First-principles data

Q: What does harmonic transition-state theory on optB88-vdW//rev-vdW-DF2 give for the reaction Al(CH3)F* → Al(CH3)* + F* on Al/Rh-terminated RhAl(110) precovered with 6.9 Al(CH3) per nm² (1.01 nm² cell) (remark: the same calculation in rev-vdW-DF2 missed its lab check on clean surfaces' barriers; the layer rearranges into a higher form than its reference, and a lower one may exist; an adsorbed state may be short-lived; the saddle has no imaginary mode on a rigid slab; the surface itself rearranges)?
A: The 200 °C forward rate constant, log10(k/s⁻¹) is -1.8, the 300 °C forward rate constant, log10(k/s⁻¹) is 0.9 and the 400 °C forward rate constant, log10(k/s⁻¹) is 2.8.

Q: What does harmonic transition-state theory on RPBE//rev-vdW-DF2 give for the reaction Al(MeCp)(CH3)2* → Al(CH3)2* + (MeCp)* on Al-terminated D023-ZrAl3(110) (remark: no saddle, as the path falls straight to the products)?
A: The 200 °C forward rate constant, log10(k/s⁻¹) is 12.3, the 300 °C forward rate constant, log10(k/s⁻¹) is 12.4, the 400 °C forward rate constant, log10(k/s⁻¹) is 12.4, the 300 °C reverse rate constant per site at unit coverages, log10(k/s⁻¹) is 6.1 and the log10 of the fraction of gas-phase collisions with the surface that lead to reaction at 300 °C is -6.2.

Task: estimate the harmonic transition-state theory on rev-vdW-DF2 result for Al(CH₃)₃* dissociation to Al(CH₃)₂* and CH₃* on the Al-terminated Al₃Ti(110) surface at a precoverage of 8.6 Br nm⁻² (cell cross-section 1.4 nm^2) (remark: this method missed its lab check on clean surfaces' barriers; the surface itself rearranges; the layer rearranges into a lower form than its reference; an adsorbed state may be short-lived; it may split as it lands; the layer has a lower arrangement that the search missed; counts from the reactant's rearranged layer; the top may be too high, as its layer is in a higher form than the reactant's; may include a further rebuilding of the surface).
Answer: 200 °C forward rate constant, log10(k/s⁻¹) 2.5, 300 °C forward rate constant, log10(k/s⁻¹) 3.8 and 400 °C forward rate constant, log10(k/s⁻¹) 4.8

Q: What does harmonic transition-state theory on RPBE//rev-vdW-DF2 give for CH₃OH* → CH₃O* + H* on Mo(321) precovered with 6.3 I/nm² (cell cross-section 1.11 nm^2) (remark: the layer rearranges into a higher form than its reference, and a lower one may exist)?
A: The 200 °C forward rate constant, log10(k/s⁻¹) is 5.2, the 300 °C forward rate constant, log10(k/s⁻¹) is 6.4, the 400 °C forward rate constant, log10(k/s⁻¹) is 7.3 and the 300 °C reverse rate constant per site at unit coverages, log10(k/s⁻¹) is -2.2.

Q: What does harmonic transition-state theory on rev-vdW-DF2 give for HCOOH* → CHOH* + O* on Ir(211) precovered with 12.8 F/nm² (cell cross-section 1.09 nm^2) (remark: this method missed its lab check on clean surfaces' barriers; the layer rearranges into a higher form than its reference, and a lower one may exist; the barrier may be too low, as DFT didn't follow the whole path)?
A: The 200 °C forward rate constant, log10(k/s⁻¹) is -13.2, the 300 °C forward rate constant, log10(k/s⁻¹) is -8.8, the 400 °C forward rate constant, log10(k/s⁻¹) is -5.6, the 300 °C reverse rate constant per site at unit coverages, log10(k/s⁻¹) is -4.0 and the log10 of the probability of reaction per impinging gas molecule at 300 °C, provided the layer does not block it is -16.4.

Task: estimate the harmonic transition-state theory on r²SCAN+rVV10//rev-vdW-DF2 result for the surface reaction SiH₂Cl₂* → SiH₂Cl* + Cl* on silicon-terminated tetragonal WSi₂(112) precovered with 4.8 CH₃/nm² (cell cross-section 1.24 nm^2) (remark: the same calculation in rev-vdW-DF2 missed its lab check on clean surfaces' barriers; the barrier may be too high, as the path starts above the reactants' lowest state; the layer rearranges into a higher form than its reference, and a lower one may exist).
Answer: 200 °C forward rate constant, log10(k/s⁻¹) -7.1, 300 °C forward rate constant, log10(k/s⁻¹) -3.8, 400 °C forward rate constant, log10(k/s⁻¹) -1.5 and log10 of the probability of reaction per impinging gas molecule at 300 °C, provided the layer does not block it -17.5

Q: What does harmonic transition-state theory on RPBE//rev-vdW-DF2 give for Si₂H₆* → 2 SiH₃* on I-precovered, Si-terminated TaSi₂(10-12) (6.5 I nm⁻²) (cell cross-section 1.53 nm^2) (remark: the surface itself rearranges; an adsorbed state may be short-lived; the layer rearranges into a higher form than its reference, and a lower one may exist; the search may have missed a lower arrangement of the layer; no saddle, and the path may rise further; the reactant is unbound in this method, so this means little)?
A: The 200 °C forward rate constant, log10(k/s⁻¹) is -20.4, the 300 °C forward rate constant, log10(k/s⁻¹) is -15.3 and the 400 °C forward rate constant, log10(k/s⁻¹) is -11.7.

Task: estimate the harmonic transition-state theory on optB88-vdW//rev-vdW-DF2 result for the reaction Ni(tmeda)Cl2* → Ni(tmeda)Cl* + Cl* on Al/Ni-terminated NiAl(110) precovered with 3.0 CH3CH(CH2)CH3 per nm² (1.64 nm² cell, tmeda: tetramethylethylenediamine) (remark: the same calculation in rev-vdW-DF2 missed its lab check on clean surfaces' barriers; the barrier may be far too high, as the path may not begin at the reactant's lowest pose; may be too fast, as any rise to the separated fragments isn't counted).
Answer: 200 °C forward rate constant, log10(k/s⁻¹) 6.2, 300 °C forward rate constant, log10(k/s⁻¹) 7.3 and 400 °C forward rate constant, log10(k/s⁻¹) 8.0

Q: What does harmonic transition-state theory on RPBE//rev-vdW-DF2 give for the decomposition of Si₃H₈* to SiH₃SiHSiH₃* + H* over Co/Si-terminated CoSi(100) in the presence of coadsorbed CH₂CHCH₂ (3.4 nm⁻²) (cell cross-section 1.17 nm^2) (remark: the layer rearranges into a higher form than its reference, and a lower one may exist; it may split as it lands; the reactant is unbound in this method, so this means little)?
A: The 200 °C forward rate constant, log10(k/s⁻¹) is 7.8, the 300 °C forward rate constant, log10(k/s⁻¹) is 8.5 and the 400 °C forward rate constant, log10(k/s⁻¹) is 9.0.

Q: What does harmonic transition-state theory on rev-vdW-DF2 give for the reaction SiH4* → SiH3* + H* on Si-terminated NiSi2(111) precovered with 15.6 Ni per nm² (1.15 nm² cell) (remark: this method missed its lab check on clean surfaces' barriers)?
A: The 200 °C forward rate constant, log10(k/s⁻¹) is 11.5, the 300 °C forward rate constant, log10(k/s⁻¹) is 11.7, the 400 °C forward rate constant, log10(k/s⁻¹) is 11.8, the 300 °C reverse rate constant per site at unit coverages, log10(k/s⁻¹) is 11.1 and the log10 of the fraction of gas-phase collisions with the surface that lead to reaction at 300 °C is 0.0.

Q: What does harmonic transition-state theory on RPBE//rev-vdW-DF2 give for CF₃C(O)₂CC(CF₃)O* → CF₃C(O)CC(CF₃)O* + O* on Rh(100)?
A: The 200 °C forward rate constant, log10(k/s⁻¹) is 11.6, the 300 °C forward rate constant, log10(k/s⁻¹) is 12.0, the 400 °C forward rate constant, log10(k/s⁻¹) is 12.2 and the 300 °C reverse rate constant per site at unit coverages, log10(k/s⁻¹) is 3.2.

Task: estimate the harmonic transition-state theory on RPBE//rev-vdW-DF2 result for the NiSi(010) surface step CH₃CN(ad) → CH₂CN(ad) + H(ad) (Ni/Si-terminated, cell edges b < a < c).
Answer: 200 °C forward rate constant, log10(k/s⁻¹) -1.2, 300 °C forward rate constant, log10(k/s⁻¹) 1.1, 400 °C forward rate constant, log10(k/s⁻¹) 2.7, 300 °C reverse rate constant per site at unit coverages, log10(k/s⁻¹) 5.3 and log10 of the fraction of gas-phase collisions with the surface that lead to reaction at 300 °C -7.5

Q: What does harmonic transition-state theory on RPBE//rev-vdW-DF2 give for the elementary step CH₃CH₂I* ⟶ CH₂CH₂I* + H* on a Ru(0001) surface precovered with trimethylenemethane, C(CH2)3, at 2.9 nm⁻² (1.02 nm² cell, tmm: trimethylenemethane) (remark: further bonds break past the saddle; the reactant is unbound in this method, so this means little)?
A: The 200 °C forward rate constant, log10(k/s⁻¹) is -11.6, the 300 °C forward rate constant, log10(k/s⁻¹) is -7.5 and the 400 °C forward rate constant, log10(k/s⁻¹) is -4.6.

Task: estimate the harmonic transition-state theory on optB88-vdW//rev-vdW-DF2 result for the reaction Co(tmeda)Cl2* → Co(CH3N(CH2)CH2CH2N(CH3)CH3)Cl2* + H* on Co/Si-terminated CoSi2(110) (tmeda: tetramethylethylenediamine) (remark: the same calculation in rev-vdW-DF2 missed its lab check on barriers).
Answer: 200 °C forward rate constant, log10(k/s⁻¹) 0.0, 300 °C forward rate constant, log10(k/s⁻¹) 2.2, 400 °C forward rate constant, log10(k/s⁻¹) 3.7, 300 °C reverse rate constant per site at unit coverages, log10(k/s⁻¹) -1.4 and log10 of the fraction of gas-phase collisions with the surface that lead to reaction at 300 °C 0.0

Q: What does harmonic transition-state theory on RPBE//rev-vdW-DF2 give for the surface reaction SiI₂CH₃(ads) → SiICH₃(ads) + I(ads) on ScSi(010) with mixed Sc/Si termination (c < a < b) (remark: further bonds break past the saddle)?
A: The 200 °C forward rate constant, log10(k/s⁻¹) is 6.8, the 300 °C forward rate constant, log10(k/s⁻¹) is 8.0 and the 400 °C forward rate constant, log10(k/s⁻¹) is 8.9.

Task: estimate the harmonic transition-state theory on r²SCAN+rVV10//rev-vdW-DF2 result for the reaction Al(N(CH3)2)2(hfac)* → Al(N(CH3)2)(hfac)* + N(CH3)2* on Al/Cu-terminated η2-CuAl(001) (axes b < c < a) (hfac: hexafluoroacetylacetonate) (remark: the same calculation in rev-vdW-DF2 missed its lab check on barriers).
Answer: 200 °C forward rate constant, log10(k/s⁻¹) 4.7, 300 °C forward rate constant, log10(k/s⁻¹) 6.1, 400 °C forward rate constant, log10(k/s⁻¹) 7.1, 300 °C reverse rate constant per site at unit coverages, log10(k/s⁻¹) 4.8 and log10 of the fraction of gas-phase collisions with the surface that lead to reaction at 300 °C 0.0

Task: estimate the harmonic transition-state theory on rev-vdW-DF2 result for the bond-breaking step that turns adsorbed HfF₄ into adsorbed HfF₃ plus fluorine adatom on Hf/N-terminated HfN(100) (remark: this method missed its lab check on barriers).
Answer: 200 °C forward rate constant, log10(k/s⁻¹) 0.0, 300 °C forward rate constant, log10(k/s⁻¹) 2.3, 400 °C forward rate constant, log10(k/s⁻¹) 3.9, 300 °C reverse rate constant per site at unit coverages, log10(k/s⁻¹) 5.0 and log10 of the fraction of gas-phase collisions with the surface that lead to reaction at 300 °C 0.0

Task: estimate the harmonic transition-state theory on r²SCAN+rVV10//rev-vdW-DF2 result for the reaction TaCp(NH)* → Ta(NH)* + (Cp)* on N-terminated ε-TaN(10-11) (remark: the same calculation in rev-vdW-DF2 missed its lab check on barriers; the saddle has no imaginary mode on a rigid slab; a much lower path may exist).
Answer: 200 °C forward rate constant, log10(k/s⁻¹) -17.1, 300 °C forward rate constant, log10(k/s⁻¹) -12.0, 400 °C forward rate constant, log10(k/s⁻¹) -8.4 and 300 °C reverse rate constant per site at unit coverages, log10(k/s⁻¹) -4.8

Q: What does harmonic transition-state theory on RPBE//rev-vdW-DF2 give for Cu(CH₃N(CH₃)CH₂C(CH₃)O)* → Cu* + CH₃N(CH₃)CH₂C(CH₃)O* on the Al/Cu-terminated θ-CuAl₂(101) surface (remark: the saddle has no imaginary mode on a rigid slab; the barrier may be too low, as DFT didn't follow the whole path; an earlier saddle may be higher)?
A: The 200 °C forward rate constant, log10(k/s⁻¹) is 7.5, the 300 °C forward rate constant, log10(k/s⁻¹) is 8.4, the 400 °C forward rate constant, log10(k/s⁻¹) is 9.0 and the 300 °C reverse rate constant per site at unit coverages, log10(k/s⁻¹) is 6.4.

Task: estimate the harmonic transition-state theory on RPBE//rev-vdW-DF2 result for the reaction TiO(CH3CH(CH3)O)3* → TiO(CH3CH(CH3)O)2* + CH3CH(CH3)O* on N/Ti-terminated TiN(100).
Answer: 200 °C forward rate constant, log10(k/s⁻¹) -1.4, 300 °C forward rate constant, log10(k/s⁻¹) 1.1, 400 °C forward rate constant, log10(k/s⁻¹) 2.9 and 300 °C reverse rate constant per site at unit coverages, log10(k/s⁻¹) 2.6

Q: What does harmonic transition-state theory on optB88-vdW//rev-vdW-DF2 give for CH₂OH(ads) → CH₂(ads) + OH(ads) on mixed-terminated (Al/Ru) RuAl(110) (remark: the same calculation in rev-vdW-DF2 missed its lab check on barriers)?
A: The 200 °C forward rate constant, log10(k/s⁻¹) is 12.0, the 300 °C forward rate constant, log10(k/s⁻¹) is 12.2, the 400 °C forward rate constant, log10(k/s⁻¹) is 12.4 and the 300 °C reverse rate constant per site at unit coverages, log10(k/s⁻¹) is 1.3.

Q: What does harmonic transition-state theory on r²SCAN+rVV10//rev-vdW-DF2 give for the reaction Al(CH3CH(CH2)CH3)2(Me-amd)* → Al(CH3CH(CH2)CH3)(Me-amd)* + CH3CH(CH2)CH3* on Al-terminated Ni2Al3(10-11) (Me-amd: N,N'-dimethylacetamidinate) (remark: the same calculation in rev-vdW-DF2 missed its lab check on barriers; the barrier may be too low, as DFT didn't follow the whole path)?
A: The 200 °C forward rate constant, log10(k/s⁻¹) is 8.3, the 300 °C forward rate constant, log10(k/s⁻¹) is 9.0, the 400 °C forward rate constant, log10(k/s⁻¹) is 9.6, the 300 °C reverse rate constant per site at unit coverages, log10(k/s⁻¹) is -1.0 and the log10 of the fraction of gas-phase collisions with the surface that lead to reaction at 300 °C is 0.0.

Q: What does harmonic transition-state theory on r²SCAN+rVV10//rev-vdW-DF2 give for loss of one Cl atom from adsorbed SiClI to the surface, forming SiI* and Cl*, on Si-terminated Mo₅Si₃(110) (remark: the same calculation in rev-vdW-DF2 missed its lab check on barriers)?
A: The 200 °C forward rate constant, log10(k/s⁻¹) is 3.5, the 300 °C forward rate constant, log10(k/s⁻¹) is 5.1, the 400 °C forward rate constant, log10(k/s⁻¹) is 6.2 and the 300 °C reverse rate constant per site at unit coverages, log10(k/s⁻¹) is 1.8.

Q: What does harmonic transition-state theory on RPBE//rev-vdW-DF2 give for the reaction Mo((CH3)3CN)2(N(CH3)2)2* → Mo((CH3)3CN)(N(CH3)2)2* + (CH3)3CN* on Mo/Si-terminated tetragonal MoSi2(110) (remark: the reactant is unbound in this method, so this means little)?
A: The 200 °C forward rate constant, log10(k/s⁻¹) is 6.6, the 300 °C forward rate constant, log10(k/s⁻¹) is 7.6 and the 400 °C forward rate constant, log10(k/s⁻¹) is 8.3.